Simulation summary

[DFT-r2SCAN] CaNiAl6 (P4/mmm): per-atom electron population of the occupied Ni(3d) states = 8.9, mean energy of the filled nickel 3d states measured from the Fermi level = -2.38 eV, per-atom electron population of the occupied Al(3p) states = 2.3, mean energy of the filled aluminum 3p states measured from the Fermi level = -3.23 eV
[DFT-r2SCAN] Co2NiPtN (P4/mmm): per-atom electron population of the occupied N(2p) states = 4.4, mean energy of the filled nitrogen 2p states measured from the Fermi level = -6.76 eV
[DFT-r2SCAN] K2MoH7 (C2/c): per-atom electron population of the occupied K(3p) states = 6.0, potassium 3p band centre (filled states only, valence band top at zero) = -14.46 eV, per-atom electron population of the occupied Mo(4d) states = 5.3, molybdenum 4d band centre (filled states only, valence band top at zero) = -3.19 eV, per-atom electron population of the occupied H(1s) states = 1.2, hydrogen 1s band centre (filled states only, valence band top at zero) = -3.76 eV
[DFT-r2SCAN] Ni7ZnSb2As2 (I4/mmm): per-atom electron population of the occupied Sb(5p) states = 3.3, mean energy of the filled antimony 5p states measured from the Fermi level = -3.73 eV, per-atom electron population of the occupied As(4s) states = 1.7, mean energy of the filled arsenic 4s states measured from the Fermi level = -11.38 eV, per-atom electron population of the occupied As(4p) states = 3.7, mean energy of the filled arsenic 4p states measured from the Fermi level = -3.72 eV
[r2SCAN+rVV10] Rb2GeOSe2 (C2/m): per-atom electron population of the occupied O(2p) states = 5.0, oxygen 2p band centre (filled states only, valence band top at zero) = -3.34 eV, per-atom electron population of the occupied Se(4p) states = 4.9, selenium 4p band centre (filled states only, valence band top at zero) = -0.95 eV
[DFT-r2SCAN] YbSeO4 (Cmcm): per-atom electron population of the occupied O(2p) states = 4.7, mean energy of the filled oxygen 2p states measured from the Fermi level = -6.42 eV
[r2SCAN+rVV10] Cs3HgCl5 (I4/mcm): per-atom electron population of the occupied Cs(5p) states = 6.0, cesium 5p band centre (filled states only, valence band top at zero) = -6.41 eV, per-atom electron population of the occupied Hg(5d) states = 10, mercury 5d band centre (filled states only, valence band top at zero) = -5.58 eV, per-atom electron population of the occupied Cl(3p) states = 5.7, chlorine 3p band centre (filled states only, valence band top at zero) = -1.31 eV
[r2SCAN+U] SrCa7Co6Fe2O24 (Amm2): per-atom electron population of the occupied Co(3d) states = 6.8, mean energy of the filled cobalt 3d states measured from the Fermi level = -5.10 eV, per-atom electron population of the occupied Fe(3d) states = 5.6, mean energy of the filled iron 3d states measured from the Fermi level = -5.87 eV, per-atom electron population of the occupied O(2p) states = 5.1, mean energy of the filled oxygen 2p states measured from the Fermi level = -2.67 eV
[DFT-r2SCAN] Sc2MgCBi (P4/mmm): per-atom electron population of the occupied Sc(3d) states = 1.9, mean energy of the filled scandium 3d states measured from the Fermi level = -2.85 eV, per-atom electron population of the occupied C(2p) states = 3.8, mean energy of the filled carbon 2p states measured from the Fermi level = -3.12 eV, per-atom electron population of the occupied Bi(6s) states = 1.7, mean energy of the filled bismuth 6s states measured from the Fermi level = -12.19 eV
[DFT-r2SCAN] Mg5Ag6Zn (Immm): per-atom electron population of the occupied Ag(4d) states = 9.9, mean energy of the filled silver 4d states measured from the Fermi level = -5.39 eV, per-atom electron population of the occupied Zn(3d) states = 10, mean energy of the filled zinc 3d states measured from the Fermi level = -7.66 eV
[r2SCAN+rVV10] Cs2KAcCl6 (P2_1/c): per-atom electron population of the occupied Cs(5p) states = 6.0, cesium 5p band centre (filled states only, valence band top at zero) = -5.58 eV, per-atom electron population of the occupied K(3p) states = 6.0, potassium 3p band centre (filled states only, valence band top at zero) = -10.54 eV, per-atom electron population of the occupied Ac(6d) states = 1.6, per-atom electron population of the occupied Ac(5f) states = 0.5
[DFT-r2SCAN] La2Co2Zn2C (C2/m): per-atom electron population of the occupied La(5d) states = 2.4, mean energy of the filled lanthanum 5d states measured from the Fermi level = -2.20 eV, per-atom electron population of the occupied La(4f) states = 0.2, mean energy of the filled lanthanum 4f states measured from the Fermi level = -1.66 eV, per-atom electron population of the occupied Co(3d) states = 7.9, mean energy of the filled cobalt 3d states measured from the Fermi level = -1.93 eV
[r2SCAN+rVV10] C7H5Cl2O2Re (P2_1/m): per-atom electron population of the occupied O(2p) states = 4.4, oxygen 2p band centre (filled states only, valence band top at zero) = -6.39 eV, per-atom electron population of the occupied Cl(3p) states = 5.4, chlorine 3p band centre (filled states only, valence band top at zero) = -2.24 eV
[DFT-r2SCAN] Cs2RbGdF6 (P2_1/c): per-atom electron population of the occupied Gd(4f) states = 7.1, gadolinium 4f band centre (filled states only, valence band top at zero) = -0.65 eV, per-atom electron population of the occupied F(2p) states = 5.7, fluorine 2p band centre (filled states only, valence band top at zero) = -1.38 eV
[DFT-r2SCAN] ScCo5Zn7 (Imm2): per-atom electron population of the occupied Sc(3d) states = 2.1, mean energy of the filled scandium 3d states measured from the Fermi level = -2.15 eV, per-atom electron population of the occupied Co(3d) states = 7.9, mean energy of the filled cobalt 3d states measured from the Fermi level = -2.48 eV, per-atom electron population of the occupied Zn(3d) states = 10, mean energy of the filled zinc 3d states measured from the Fermi level = -7.52 eV
[DFT-r2SCAN] TiPdCu4 (F-43m): per-atom electron population of the occupied Ti(3d) states = 2.9, mean energy of the filled titanium 3d states measured from the Fermi level = -1.97 eV, per-atom electron population of the occupied Pd(4d) states = 9.4, mean energy of the filled palladium 4d states measured from the Fermi level = -3.17 eV, per-atom electron population of the occupied Cu(3d) states = 9.7, mean energy of the filled copper 3d states measured from the Fermi level = -3.24 eV
[r2SCAN+rVV10] MnAlTe4 (P2/m): per-atom electron population of the occupied Mn(3d) states = 5.5, mean energy of the filled manganese 3d states measured from the Fermi level = -3.24 eV, per-atom electron population of the occupied Al(3p) states = 2.0, per-atom electron population of the occupied Te(5s) states = 1.8, mean energy of the filled tellurium 5s states measured from the Fermi level = -10.98 eV, per-atom electron population of the occupied Te(5p) states = 4.3
[r2SCAN+rVV10] C6H6BrNO2 (P21/c): per-atom electron population of the occupied C(2p) states = 2.5, carbon 2p band centre (filled states only, valence band top at zero) = -5.32 eV, per-atom electron population of the occupied H(1s) states = 0.6, hydrogen 1s band centre (filled states only, valence band top at zero) = -6.45 eV, per-atom electron population of the occupied O(2p) states = 4.6, oxygen 2p band centre (filled states only, valence band top at zero) = -3.94 eV
[r2SCAN+rVV10] (C6H10N2)Br2 (P-1): per-atom electron population of the occupied C(2p) states = 2.8, carbon 2p band centre (filled states only, valence band top at zero) = -4.80 eV, per-atom electron population of the occupied H(1s) states = 0.6, hydrogen 1s band centre (filled states only, valence band top at zero) = -6.72 eV, per-atom electron population of the occupied N(2p) states = 3.9, nitrogen 2p band centre (filled states only, valence band top at zero) = -7.97 eV
[DFT-r2SCAN] Ca6Zn2N (Fm-3m): per-atom electron population of the occupied Zn(3d) states = 10, mean energy of the filled zinc 3d states measured from the Fermi level = -6.91 eV, per-atom electron population of the occupied N(2p) states = 5.0, mean energy of the filled nitrogen 2p states measured from the Fermi level = -3.02 eV
[DFT-r2SCAN] Ca2Pd5Au5 (Pmmm): per-atom electron population of the occupied Pd(4d) states = 9.5, mean energy of the filled palladium 4d states measured from the Fermi level = -2.30 eV, per-atom electron population of the occupied Au(5d) states = 9.8, mean energy of the filled gold 5d states measured from the Fermi level = -4.31 eV
[DFT-r2SCAN] RhIr (C2/m): per-atom electron population of the occupied Rh(4d) states = 8.1, mean energy of the filled rhodium 4d states measured from the Fermi level = -3.39 eV, per-atom electron population of the occupied Ir(5d) states = 7.8, mean energy of the filled iridium 5d states measured from the Fermi level = -3.93 eV
[DFT-r2SCAN] NiCoPdS4 (Imma): per-atom electron population of the occupied Ni(3d) states = 8.5, mean energy of the filled nickel 3d states measured from the Fermi level = -2.86 eV, per-atom electron population of the occupied Co(3d) states = 7.7, mean energy of the filled cobalt 3d states measured from the Fermi level = -2.07 eV, per-atom electron population of the occupied Pd(4d) states = 8.9, mean energy of the filled palladium 4d states measured from the Fermi level = -3.14 eV
[DFT-r2SCAN] Ti6MnAl2 (P-62m): per-atom electron population of the occupied Ti(3d) states = 2.9, mean energy of the filled titanium 3d states measured from the Fermi level = -1.26 eV, per-atom electron population of the occupied Mn(3d) states = 5.8, mean energy of the filled manganese 3d states measured from the Fermi level = -2.27 eV, per-atom electron population of the occupied Al(3p) states = 2.6, mean energy of the filled aluminum 3p states measured from the Fermi level = -2.25 eV
[DFT-r2SCAN] K3Li(SeO4)2 (P-3m1): per-atom electron population of the occupied K(3p) states = 6.0, potassium 3p band centre (filled states only, valence band top at zero) = -10.75 eV, per-atom electron population of the occupied Se(4p) states = 1.4, selenium 4p band centre (filled states only, valence band top at zero) = -4.90 eV, per-atom electron population of the occupied O(2p) states = 5.0, oxygen 2p band centre (filled states only, valence band top at zero) = -1.77 eV
[r2SCAN+rVV10] K3YAc2S6 (C2/m): per-atom electron population of the occupied S(3p) states = 4.9, sulfur 3p band centre (filled states only, valence band top at zero) = -0.98 eV
[DFT-r2SCAN] Hf3Rh2Sn3 (P-62m): per-atom electron population of the occupied Hf(5d) states = 3.0, mean energy of the filled hafnium 5d states measured from the Fermi level = -2.97 eV, per-atom electron population of the occupied Rh(4d) states = 8.3, mean energy of the filled rhodium 4d states measured from the Fermi level = -3.15 eV, per-atom electron population of the occupied Sn(5s) states = 1.3, mean energy of the filled tin 5s states measured from the Fermi level = -8.14 eV
[DFT-r2SCAN] MgRu2Ge2 (P4/mbm): per-atom electron population of the occupied Ru(4d) states = 7.7, mean energy of the filled ruthenium 4d states measured from the Fermi level = -2.69 eV, per-atom electron population of the occupied Ge(4s) states = 1.3, mean energy of the filled germanium 4s states measured from the Fermi level = -10.11 eV, per-atom electron population of the occupied Ge(4p) states = 2.9, mean energy of the filled germanium 4p states measured from the Fermi level = -4.53 eV
[r2SCAN+U] KBa2CoO4 (I4/mmm): per-atom electron population of the occupied K(3p) states = 5.9, potassium 3p band centre (filled states only, valence band top at zero) = -13.47 eV, per-atom electron population of the occupied Ba(5p) states = 5.9, barium 5p band centre (filled states only, valence band top at zero) = -11.59 eV, per-atom electron population of the occupied Co(3d) states = 7.0, cobalt 3d band centre (filled states only, valence band top at zero) = -3.83 eV
[DFT-r2SCAN] Sr3Au3Sn2 (Cmcm): per-atom electron population of the occupied Au(5d) states = 9.7, mean energy of the filled gold 5d states measured from the Fermi level = -4.63 eV, per-atom electron population of the occupied Sn(5s) states = 1.7, mean energy of the filled tin 5s states measured from the Fermi level = -7.32 eV, per-atom electron population of the occupied Sn(5p) states = 3.5, mean energy of the filled tin 5p states measured from the Fermi level = -2.41 eV
[r2SCAN+U] ZnMn4O8 (R-3m): per-atom electron population of the occupied Zn(3d) states = 9.9, zinc 3d band centre (filled states only, valence band top at zero) = -6.00 eV, per-atom electron population of the occupied Mn(3d) states = 4.9, manganese 3d band centre (filled states only, valence band top at zero) = -5.05 eV, per-atom electron population of the occupied O(2p) states = 5.0, oxygen 2p band centre (filled states only, valence band top at zero) = -4.79 eV
[DFT-r2SCAN] Y3ScSi2 (Immm): per-atom electron population of the occupied Y(4d) states = 2.1, mean energy of the filled yttrium 4d states measured from the Fermi level = -1.76 eV, per-atom electron population of the occupied Sc(3d) states = 1.8, mean energy of the filled scandium 3d states measured from the Fermi level = -1.48 eV, per-atom electron population of the occupied Si(3p) states = 3.3, mean energy of the filled silicon 3p states measured from the Fermi level = -2.15 eV